GGA-PBEsol predicts that TiSi (titanium monosilicide) (space group Cmmm, no. 65) (-1% isotropic strain within the (010) plane) has a lattice constant a of 3.590 Å, a lattice constant b of 4.174 Å, a lattice constant c of 3.756 Å, a density of 4.482 g/cm³, a mean distance to the nearest neighbour of 2.598 Å and a shortest distance from Si to its first shell of neighbours of 2.598 Å. In experiments on unstrained TiSi (FeB type, Pnma), the density is 4.34 g/cm³.
r2SCAN+D3(BJ) predicts that β-K2CO3 (space group C2/c) has a calculated band gap of 4.31 eV.
PET-MAD-S 1.6+D3(BJ) (machine-learned potential) predicts that AlB<sub>2</sub>N<sub>2</sub>P (space group Cm, no. 8) (-0.5% [001] uniaxial strain) has a lowest optical phonon at the zone centre (negative if imaginary) of 185.5 cm⁻¹.
GGA-PBEsol gives MgHf2O5 (space group Cmcm) (+0.5% biaxial strain in the (010) plane) an energy relative to the unstrained cell of 0.458 meV/atom and a mean in-plane stress, positive in tension of 1.337 GPa.
GGA-PBEsol gives MnPt<sub>2</sub>Fe (space group Pmmm, no. 47) (-1% [010] uniaxial strain) a lattice constant a of 2.735 Å, a lattice constant b of 3.627 Å, a lattice constant c of 5.465 Å, a density of 15.34 g/cm³, a mean distance to the nearest neighbour of 2.647 Å and a shortest distance from Pt to its first shell of neighbours of 2.644 Å.
GGA-PBEsol predicts that stannite-type CdCu<sub>2</sub>SiTe<sub>4</sub> (remark: doubtful) has a mean electron effective mass of 0.05 m_e.
DFT-LDA gives InBC (space group P-6m2, no. 187) a density of states within about 0.2 eV of the Fermi level of 0.220 states/eV per atom and a mean Fermi velocity of 8.481 10⁵ m/s.
GGA-PBEsol gives inverse perovskite lithium barium fluoride (shear strain of +3% between the [110] and [001] directions) an energy relative to the unstrained cell of 1.719 meV/atom and a shear stress of 1.473 GPa.
optB88-vdW gives TaSnS2Se2 (space group P3m1) (-2.4% biaxial strain in the (0001) plane) a calculated band gap of 0.00 eV.
r²SCAN predicts that TaTiC<sub>2</sub> (space group P2/m, no. 10) (+0.75% [001] uniaxial strain) has a lattice constant a of 5.383 Å, a lattice constant b of 3.113 Å, a lattice constant c of 7.688 Å, a density of 9.778 g/cm³, a mean distance to the nearest neighbour of 2.180 Å and a shortest distance from Ti to its first shell of neighbours of 2.168 Å.
GGA-PBE gives SnMg<sub>4</sub>N<sub>4</sub> (space group P-43m, no. 215) a density of 3.738 g/cm³, a mean distance to the nearest neighbour of 2.099 Å, a lattice constant a of 4.943 Å and a mean distance from the Sn site to its 4 nearest neighbours of 2.216 Å.
WC predicts that Fe2PtNi (space group Pmmm) (+1.6% biaxial strain in the (010) plane) has a net magnetic moment of 1.61 μB/atom.
GGA-PBEsol gives ScNaSe<sub>2</sub>O<sub>6</sub> (space group Pnma, no. 62) a mean electron effective mass of 3.28 m_e.
PW91 gives Al<sub>2</sub>Ga<sub>4</sub>P<sub>3</sub>Sb<sub>3</sub> (space group P-4m2, no. 115) (remark: doubtful: the gap is so narrow that the bands may be inverted) a hole mass (harmonic mean over directions) of 0.096 m_e.
MACE-MPA-0 (machine-learned potential) predicts that NiIrMn<sub>6</sub>N<sub>2</sub> (space group P4/mmm, no. 123) (at a pressure of 5 GPa) has a volume of 10.5 Å³/atom.
WC gives cubic calcium titanate a hole mass (harmonic mean over directions) of 1.207 m_e.